DFT results

optB88-vdW//rev-vdW-DF2 predicts that Mo(PF3)6 adsorbed on Mo(110) precovered with 4.6 H per nm² (1.75 nm² cell) (remark: the same calculation in rev-vdW-DF2 missed its lab check on clean surfaces; a ligand is bound by another atom than usual; it binds differently on the clean surface) has an adsorption energy difference from the bare surface (positive if weaker) of -0.26 eV.
rev-vdW-DF2 gives HCOOH adsorbed on a Ru(0001) slab already carrying 3.1 Me-amd per nm² (1.59 nm² cell, Me-amd: N,N'-dimethylacetamidinate) (remark: this method missed its lab check on clean surfaces; the clean surface's cell may differ in width; it binds differently on the clean surface) an adsorption energy difference from the bare surface (positive if weaker) of 0.38 eV.
RPBE//rev-vdW-DF2 gives SiHCl3 adsorbed on Si-terminated Mo3Si(110) precovered with 8.9 Cl per nm² (1.35 nm² cell) (remark: the same calculation in rev-vdW-DF2 missed its lab check on clean surfaces; it binds differently on the clean surface) an adsorption energy difference from the bare surface (positive if weaker) of -0.09 eV.
RPBE//rev-vdW-DF2 gives Ni(CO)$_4$ adsorbed on Ni-terminated δ-Ni$_2$Si(100) (axes b < a < c) precovered with 3.8 CO per nm² (simulation cell of 1.05 nm² in the surface plane) (remark: the same calculation in rev-vdW-DF2 missed its lab check on clean surfaces; the layer rearranges into a higher form than its reference, and a lower one may exist; it may split as it lands; an adsorbed state may be short-lived) an adsorption energy difference from the bare surface (positive if weaker) of 0.70 eV.
RPBE//rev-vdW-DF2 predicts that Ti(CH$_3$)Cl$_3$ adsorbed on the Al-terminated Al$_3$Ti(110) surface pre-covered by 17.1 H nm⁻² (simulation cell of 1.4 nm² in the surface plane) (remark: the same calculation in rev-vdW-DF2 missed its lab check on clean surfaces; the search may have missed a lower arrangement of the layer; it binds differently on the clean surface) has an adsorption energy difference from the bare surface (positive if weaker) of 0.82 eV.
optB88-vdW//rev-vdW-DF2 gives atomic N on the (111) facet of Rh precovered with 1.9 MeCp ligands per square nanometre (simulation cell of 1.57 nm² in the surface plane) (remark: the same calculation in rev-vdW-DF2 missed its lab check on clean surfaces; the clean surface's cell may differ in width) an adsorption energy difference from the bare surface (positive if weaker) of -0.02 eV.
r2SCAN+rVV10//rev-vdW-DF2 gives SiH$_3$N(CH$_3$)$_2$ adsorbed on the Si-terminated CoSi$_2$(111) surface pre-covered by 9.0 Cl nm⁻² (simulation cell of 1.12 nm² in the surface plane) (remark: the same calculation in rev-vdW-DF2 missed its lab check on clean surfaces; the surface itself rearranges; may include a further rebuilding of the surface; it binds differently on the clean surface) an adsorption energy difference from the bare surface (positive if weaker) of 0.73 eV.
rev-vdW-DF2 predicts that Al(CH3)2Cl adsorbed on Al/Sc-terminated Al3Sc(111) precovered with 2.5 (MeCp) per nm² (simulation cell of 2.03 nm² in the surface plane) (remark: this method missed its lab check on clean surfaces; the surface itself rearranges; the layer rearranges into a higher form than its reference, and a lower one may exist; an adsorbed state may be short-lived; may include a further rebuilding of the surface; the clean surface's cell may differ in width) has an adsorption energy difference from the bare surface (positive if weaker) of 0.51 eV.